Relaxed structures from a DFT study of B on Si's site at the C core of the 90° Shockley partial in SiC (F-43m)

They can include metastable forms and reference structures, such as a clean host or a free molecule. Learned potentials proposed many of the starting structures, and made any amorphous part.

The defect in the dipole's cell (BC288Si287, charge +1), relaxed in r2SCAN:
576
Lattice="15.0888 -15.1411 0.0158 16.9147 15.1411 -0.0209 0 0 12.3218" pbc="T T T"
Si 17.463 -12.286 0.011
C 8.444 -7.881 0.016
C 15.646 -5.36 0.004
C 20.915 -5.396 0.002
Si 22.683 -4.83 0.012
Si 6.6 -4.696 0.01
Si 17.432 -4.734 0.002
C 22.832 -2.945 0.012
C 27.83 -2.88 0.02
C 6.523 -2.805 0.006
C 17.543 -2.844 0.001
Si 2.873 -2.197 0.011
Si 14.034 -2.193 0.001
C 2.617 -0.31 0.033
C 14.295 -0.309 0.002
Si 0.817 0.323 0.005
Si 6.051 0.358 0.017
C 16.279 2.215 -0.002
C 27.297 2.182 -0.008
Si 18.08 2.844 -0.005
Si 23.541 2.754 0.045
Si 12.824 2.903 -0.001
C 18.154 4.734 0
C 23.555 4.677 0.027
C 12.865 4.771 0.004
Si 25.357 5.336 0.001
Si 14.627 5.384 0.001
Si 19.95 5.353 0.004
C 9.337 7.24 -0.005
C 14.631 7.264 0.005
C 19.966 7.251 0.002
Si 11.1 7.851 0.017
Si 16.398 7.891 -0.001
Si 21.755 7.886 0.006
C 11.074 9.718 0.041
C 16.358 9.779 -0.004
C 21.73 9.786 -0.004
Si 12.816 10.37 0.01
Si 18.125 10.41 -0.007
C 18.025 12.299 -0.014
Si 14.47 12.918 -0.016
B 24.397 -2.785 0.076
Si 10.915 0.503 0.137
C 25.273 -0.104 0.898
Si 8.815 0.504 1.165
C 9.409 -2.732 1.448
C 26.642 -0.351 1.351
C 13.061 -12.927 1.547
C 14.743 -10.402 1.548
C 20.031 -10.37 1.529
Si 16.511 -9.77 1.547
C 11.134 -7.881 1.546
C 16.492 -7.884 1.544
C 21.774 -7.887 1.536
Si 18.262 -7.254 1.543
Si 23.543 -7.302 1.549
Si 12.934 -7.248 1.547
C 18.291 -5.371 1.542
C 7.549 -5.299 1.547
C 12.967 -5.348 1.546
Si 20.064 -4.762 1.543
Si 9.367 -4.659 1.507
Si 14.773 -4.726 1.545
C 20.17 -2.878 1.529
C 25.143 -2.883 1.523
C 14.881 -2.833 1.546
Si 21.961 -2.316 1.534
Si 26.888 -2.294 1.512
Si 16.698 -2.203 1.538
Si 11.339 -2.148 1.526
C 22.189 -0.418 1.487
C 16.937 -0.316 1.525
Si 18.758 0.309 1.496
Si 30.191 0.323 1.516
C 3.262 2.227 1.534
C 13.648 2.225 1.54
C 18.965 2.197 1.529
C 8.45 2.318 1.465
Si 20.798 2.799 1.532
Si 26.316 2.751 1.542
Si 4.985 2.9 1.516
Si 10.201 2.948 1.523
Si 15.425 2.854 1.54
C 15.494 4.743 1.541
C 20.85 4.702 1.543
C 26.256 4.671 1.536
C 10.22 4.798 1.537
Si 6.697 5.396 1.506
Si 11.987 5.386 1.543
Si 17.274 5.37 1.54
C 22.669 7.245 1.548
C 17.288 7.262 1.54
Si 13.742 7.882 1.545
Si 19.069 7.89 1.54
C 13.704 9.764 1.546
C 19.037 9.787 1.536
Si 15.458 10.401 1.536
Si 20.819 10.429 1.535
C 15.361 12.289 1.525
Si 17.107 12.932 1.525
C 16.893 14.824 1.521
Si 14.826 -12.29 1.551
Si 11.145 -9.792 1.55
Si 7.546 -7.231 1.558
C 23.532 -5.452 1.555
Si 25.262 -4.806 1.586
C 3.821 -2.815 1.556
Si 5.609 -2.146 1.568
C 5.337 -0.259 1.613
C 11.758 -0.296 1.588
Si 3.483 0.341 1.565
Si 13.501 0.333 1.558
C 24.427 2.08 1.615
Si 22.655 5.323 1.563
C 11.984 7.253 1.554
Si 23.857 0.192 2.01
C 9.093 -0.277 2.892
Si 8.601 -2.103 3.021
C 29.303 -0.325 3.026
Si 21.326 0.245 3.026
Si 27.476 0.285 3.025
Si 7.58 2.945 3.014
C 7.581 4.801 3.041
Si 14.446 12.925 3.047
C 15.718 -12.926 3.091
Si 17.469 -12.287 3.093
C 12.057 -10.416 3.089
C 17.397 -10.403 3.087
Si 13.842 -9.776 3.088
Si 19.151 -9.764 3.08
C 8.444 -7.887 3.094
C 13.825 -7.883 3.085
C 19.13 -7.891 3.082
Si 15.61 -7.254 3.084
Si 20.892 -7.281 3.079
Si 10.239 -7.228 3.083
C 15.646 -5.364 3.083
C 20.898 -5.423 3.084
C 10.257 -5.301 3.07
Si 22.66 -4.859 3.094
Si 12.082 -4.7 3.086
Si 17.431 -4.737 3.081
Si 6.651 -4.639 3.093
C 22.663 -3.032 3.096
C 27.795 -2.862 3.066
C 12.166 -2.803 3.095
C 17.541 -2.849 3.075
C 6.644 -2.672 3.091
Si 2.864 -2.2 3.09
Si 14.025 -2.187 3.089
Si 19.333 -2.234 3.069
C 2.625 -0.309 3.089
C 14.298 -0.303 3.111
C 19.544 -0.345 3.052
Si 0.829 0.324 3.074
Si 10.865 0.349 3.09
Si 16.105 0.326 3.085
C 21.674 2.134 3.091
C 11.016 2.24 3.058
C 16.287 2.215 3.077
C 27.258 2.171 3.068
C 5.824 2.349 3.068
Si 18.088 2.841 3.073
Si 29.053 2.832 3.063
Si 12.789 2.86 3.075
C 12.845 4.743 3.082
C 18.16 4.735 3.078
C 23.56 4.656 3.114
Si 25.362 5.328 3.085
Si 9.342 5.4 3.072
Si 14.616 5.37 3.081
Si 19.957 5.355 3.081
C 9.335 7.255 3.08
C 14.624 7.254 3.083
C 19.977 7.261 3.079
Si 11.094 7.868 3.087
Si 16.393 7.886 3.08
Si 21.771 7.901 3.083
C 11.066 9.744 3.101
C 16.353 9.775 3.076
C 21.761 9.825 3.075
Si 12.808 10.384 3.078
Si 18.12 10.407 3.074
C 18.019 12.296 3.066
Si 24.325 -2.346 3.224
Si 6.015 0.498 3.216
Si 23.545 2.728 3.196
C 23.803 -0.508 3.8
Si 8.108 0.51 4.25
C 22.28 -0.513 4.429
C 8.44 2.32 4.549
C 13.045 -12.934 4.627
Si 14.817 -12.296 4.631
C 14.738 -10.407 4.629
C 20.03 -10.366 4.63
Si 11.156 -9.775 4.631
Si 16.507 -9.774 4.627
C 11.142 -7.871 4.623
C 16.488 -7.888 4.625
C 21.776 -7.883 4.62
Si 18.258 -7.258 4.622
Si 23.543 -7.287 4.637
Si 7.545 -7.234 4.635
Si 12.938 -7.245 4.625
C 18.284 -5.379 4.623
C 23.538 -5.431 4.644
C 7.549 -5.304 4.631
C 12.972 -5.349 4.621
Si 20.055 -4.774 4.623
Si 9.365 -4.662 4.622
Si 14.776 -4.727 4.623
C 20.129 -2.9 4.622
C 3.803 -2.835 4.624
C 14.888 -2.838 4.622
C 9.402 -2.734 4.618
Si 21.894 -2.343 4.621
Si 26.944 -2.261 4.631
Si 11.296 -2.151 4.65
Si 16.701 -2.205 4.618
Si 5.573 -2.148 4.628
C 26.732 -0.37 4.561
C 16.942 -0.318 4.62
Si 3.42 0.333 4.648
Si 13.437 0.344 4.646
Si 18.742 0.31 4.605
Si 30.172 0.315 4.586
C 3.255 2.227 4.623
C 13.637 2.227 4.619
C 18.955 2.2 4.614
Si 20.78 2.81 4.621
Si 26.347 2.815 4.644
Si 4.981 2.907 4.62
Si 10.195 2.903 4.596
Si 15.423 2.851 4.616
C 15.492 4.741 4.62
C 20.845 4.71 4.623
C 26.284 4.713 4.622
C 10.215 4.771 4.606
Si 22.651 5.328 4.645
Si 6.699 5.396 4.593
Si 11.979 5.382 4.62
Si 17.273 5.367 4.618
C 22.668 7.247 4.624
C 11.976 7.257 4.627
C 17.286 7.258 4.619
Si 13.738 7.882 4.619
Si 19.068 7.885 4.619
C 13.698 9.763 4.616
C 19.032 9.779 4.613
Si 15.452 10.402 4.612
Si 20.812 10.419 4.613
C 15.348 12.292 4.596
Si 17.1 12.932 4.601
C 16.894 14.825 4.59
Si 25.286 -4.814 4.674
C 25.262 -2.958 4.708
C 5.163 -0.285 4.682
C 11.577 -0.266 4.693
C 24.567 2.138 4.745
Si 24.992 0.264 4.985
C 7.826 -0.285 5.96
C 10.272 -5.327 6.15
Si 8.319 -2.138 6.092
C 19.633 -0.342 6.109
C 29.359 -0.335 6.132
Si 21.503 0.253 6.067
Si 27.57 0.269 6.101
C 21.694 2.151 6.141
C 5.876 2.254 6.144
Si 7.589 2.932 6.101
C 7.579 4.788 6.126
Si 9.343 5.386 6.146
C 18.018 12.298 6.147
Si 14.459 12.912 6.146
C 15.711 -12.927 6.173
Si 17.462 -12.286 6.173
C 12.057 -10.412 6.172
C 17.396 -10.399 6.168
Si 13.841 -9.775 6.171
Si 19.149 -9.746 6.162
C 8.444 -7.882 6.177
C 13.824 -7.881 6.167
C 19.136 -7.872 6.163
Si 15.609 -7.253 6.166
Si 20.904 -7.26 6.161
Si 10.243 -7.237 6.164
C 15.644 -5.362 6.165
C 20.924 -5.385 6.166
Si 22.694 -4.793 6.183
Si 6.6 -4.696 6.17
Si 12.091 -4.712 6.161
Si 17.43 -4.736 6.163
C 22.749 -2.906 6.187
C 27.828 -2.906 6.169
C 6.523 -2.806 6.166
C 12.197 -2.821 6.16
C 17.537 -2.846 6.162
Si 2.868 -2.198 6.172
Si 14.036 -2.194 6.162
Si 19.332 -2.226 6.156
C 2.615 -0.31 6.195
C 14.296 -0.31 6.163
Si 0.814 0.321 6.17
Si 16.094 0.325 6.152
Si 6.052 0.359 6.177
C 16.281 2.214 6.157
C 27.271 2.161 6.171
C 11.073 2.349 6.151
Si 18.082 2.842 6.155
Si 23.544 2.756 6.231
Si 29.05 2.835 6.158
Si 12.823 2.906 6.158
C 18.155 4.733 6.159
C 23.552 4.678 6.188
C 12.864 4.776 6.161
Si 25.354 5.334 6.166
Si 14.626 5.387 6.16
Si 19.951 5.351 6.164
C 9.337 7.242 6.155
C 19.967 7.249 6.161
C 14.627 7.268 6.162
Si 11.095 7.861 6.175
Si 16.395 7.893 6.158
Si 21.756 7.883 6.164
C 11.069 9.729 6.2
C 16.352 9.78 6.155
C 21.73 9.784 6.155
Si 12.815 10.365 6.164
Si 18.121 10.409 6.153
Si 24.513 -2.321 6.332
Si 10.916 0.504 6.297
C 25.059 -0.497 6.784
Si 8.816 0.504 7.325
C 26.587 -0.49 7.493
C 9.41 -2.731 7.608
C 8.45 2.318 7.625
C 13.054 -12.934 7.71
Si 14.819 -12.294 7.712
C 14.74 -10.405 7.709
C 20.032 -10.37 7.69
Si 11.135 -9.799 7.713
Si 16.508 -9.771 7.708
C 11.131 -7.884 7.707
C 16.491 -7.885 7.705
C 21.774 -7.886 7.697
Si 12.931 -7.25 7.708
Si 18.261 -7.253 7.704
Si 23.543 -7.299 7.708
Si 7.545 -7.229 7.718
C 18.29 -5.371 7.703
C 23.537 -5.45 7.718
C 7.549 -5.298 7.707
C 12.966 -5.35 7.707
Si 20.063 -4.758 7.705
Si 9.367 -4.659 7.668
Si 14.772 -4.727 7.706
C 20.148 -2.873 7.702
C 3.82 -2.817 7.715
C 14.88 -2.834 7.709
Si 21.92 -2.279 7.718
Si 26.952 -2.326 7.727
Si 16.697 -2.203 7.702
Si 5.608 -2.147 7.728
Si 11.34 -2.148 7.686
C 22.177 -0.389 7.666
C 11.759 -0.296 7.749
C 16.937 -0.316 7.689
Si 3.484 0.341 7.725
Si 13.502 0.333 7.718
Si 18.759 0.309 7.664
Si 30.172 0.313 7.68
C 3.263 2.226 7.694
C 13.648 2.227 7.699
C 18.963 2.197 7.69
Si 26.273 2.733 7.717
Si 20.795 2.801 7.697
Si 4.985 2.901 7.677
Si 10.201 2.947 7.683
Si 15.425 2.855 7.699
C 15.493 4.744 7.7
C 20.849 4.706 7.704
C 26.246 4.668 7.701
C 10.22 4.796 7.696
Si 22.654 5.329 7.726
Si 6.697 5.397 7.667
Si 11.986 5.387 7.702
Si 17.274 5.37 7.7
C 11.982 7.253 7.713
C 17.287 7.262 7.7
C 22.668 7.25 7.708
Si 13.74 7.881 7.706
Si 19.069 7.89 7.699
C 13.701 9.761 7.71
C 19.036 9.786 7.695
Si 15.453 10.4 7.698
Si 20.818 10.428 7.694
C 15.351 12.285 7.692
Si 17.098 12.93 7.688
C 16.883 14.822 7.684
Si 25.28 -4.834 7.784
C 5.337 -0.26 7.774
C 24.388 2.106 7.82
C 25.251 -2.989 7.892
Si 23.921 0.234 8.048
C 9.094 -0.277 9.053
Si 27.394 0.265 9.14
C 15.719 -12.927 9.249
C 12.053 -10.42 9.249
C 17.397 -10.404 9.247
Si 13.839 -9.779 9.248
Si 19.151 -9.764 9.241
C 13.824 -7.885 9.246
C 19.13 -7.892 9.242
Si 15.609 -7.255 9.245
Si 20.892 -7.281 9.239
Si 10.238 -7.226 9.244
C 15.645 -5.365 9.244
C 20.899 -5.423 9.244
C 10.257 -5.3 9.231
Si 22.662 -4.857 9.249
Si 12.081 -4.7 9.247
Si 17.43 -4.736 9.243
C 22.669 -3.029 9.247
C 17.539 -2.848 9.243
Si 2.864 -2.2 9.249
Si 19.33 -2.228 9.243
Si 8.601 -2.103 9.181
C 2.625 -0.309 9.248
C 19.548 -0.339 9.222
C 29.268 -0.333 9.183
Si 0.828 0.323 9.231
Si 16.105 0.327 9.247
Si 21.34 0.259 9.192
C 11.016 2.24 9.219
C 16.286 2.216 9.238
C 27.246 2.164 9.231
C 5.824 2.348 9.228
Si 18.087 2.842 9.235
Si 29.04 2.824 9.222
Si 7.58 2.943 9.174
Si 12.79 2.859 9.235
C 12.845 4.742 9.241
C 18.159 4.736 9.238
C 7.58 4.797 9.201
Si 25.354 5.335 9.245
Si 9.342 5.394 9.231
Si 14.616 5.37 9.241
Si 19.956 5.357 9.243
C 9.336 7.247 9.239
C 14.623 7.254 9.245
C 19.976 7.263 9.24
Si 16.392 7.886 9.241
Si 21.77 7.904 9.244
C 16.352 9.774 9.238
C 21.761 9.827 9.235
Si 18.12 10.406 9.234
C 18.019 12.295 9.226
Si 14.443 12.919 9.23
Si 17.469 -12.287 9.253
C 8.443 -7.881 9.256
Si 6.651 -4.637 9.253
C 27.812 -2.894 9.289
C 12.165 -2.802 9.256
C 6.644 -2.671 9.252
Si 14.025 -2.187 9.251
C 14.298 -0.303 9.272
Si 10.866 0.349 9.251
C 21.663 2.15 9.262
Si 23.531 2.762 9.341
C 23.548 4.681 9.288
Si 11.1 7.848 9.261
C 11.08 9.707 9.289
Si 12.814 10.366 9.259
Si 6.016 0.497 9.376
Si 24.337 -2.359 9.468
C 23.838 -0.518 9.943
Si 8.108 0.509 10.411
C 22.302 -0.517 10.583
C 26.72 -0.379 10.744
Si 30.171 0.316 10.728
C 8.44 2.319 10.709
C 16.895 14.825 10.744
C 13.049 -12.933 10.781
Si 14.819 -12.296 10.787
C 14.739 -10.407 10.789
C 20.029 -10.369 10.79
Si 11.157 -9.772 10.788
Si 16.508 -9.773 10.787
C 11.142 -7.868 10.783
C 16.489 -7.887 10.786
C 21.774 -7.889 10.779
Si 18.258 -7.258 10.782
Si 23.542 -7.3 10.792
Si 7.544 -7.23 10.796
Si 12.938 -7.243 10.785
C 18.285 -5.378 10.783
C 23.536 -5.449 10.798
C 7.549 -5.301 10.793
C 12.973 -5.348 10.782
Si 20.055 -4.774 10.781
Si 25.285 -4.841 10.844
Si 9.364 -4.661 10.783
Si 14.776 -4.726 10.784
C 20.147 -2.899 10.789
C 3.804 -2.834 10.784
C 14.887 -2.837 10.784
C 9.402 -2.734 10.779
Si 21.925 -2.354 10.781
Si 26.904 -2.278 10.833
Si 11.296 -2.151 10.811
Si 16.7 -2.203 10.782
Si 5.574 -2.147 10.789
C 5.163 -0.286 10.843
C 16.942 -0.317 10.783
Si 3.421 0.332 10.807
Si 13.436 0.344 10.807
Si 18.744 0.313 10.767
C 3.255 2.226 10.783
C 13.636 2.227 10.78
C 18.951 2.204 10.779
Si 20.775 2.816 10.783
Si 26.352 2.825 10.794
Si 4.98 2.905 10.78
Si 10.195 2.901 10.758
Si 15.422 2.851 10.777
C 15.491 4.74 10.781
C 20.842 4.716 10.789
C 26.284 4.719 10.78
C 10.215 4.768 10.768
Si 22.647 5.341 10.807
Si 6.697 5.392 10.752
Si 11.982 5.373 10.784
Si 17.273 5.367 10.779
C 11.982 7.242 10.796
C 17.286 7.258 10.78
C 22.665 7.256 10.791
Si 13.741 7.875 10.789
Si 19.068 7.886 10.78
C 13.705 9.757 10.793
C 19.033 9.779 10.774
Si 15.457 10.401 10.778
Si 20.813 10.42 10.774
C 15.36 12.291 10.767
Si 17.107 12.932 10.763
C 11.576 -0.266 10.854
C 24.567 2.149 10.901
C 25.197 -2.971 11.006
Si 25.003 0.281 11.137
C 7.826 -0.285 12.122
Si 21.518 0.247 12.21
Si 27.626 0.303 12.219
C 15.712 -12.926 12.332
C 12.065 -10.402 12.33
C 17.396 -10.399 12.329
Si 13.847 -9.769 12.33
Si 19.148 -9.748 12.322
C 13.827 -7.877 12.327
C 19.134 -7.875 12.323
Si 15.611 -7.251 12.326
Si 20.901 -7.269 12.32
Si 10.244 -7.235 12.324
C 10.272 -5.326 12.311
Si 12.091 -4.711 12.322
C 12.196 -2.82 12.321
Si 19.342 -2.226 12.314
Si 8.319 -2.138 12.254
C 19.641 -0.341 12.269
C 29.384 -0.329 12.288
Si 16.092 0.326 12.313
C 21.697 2.147 12.301
C 5.875 2.253 12.305
C 11.072 2.349 12.313
Si 29.069 2.85 12.31
Si 7.589 2.931 12.262
C 7.579 4.787 12.287
Si 9.343 5.384 12.307
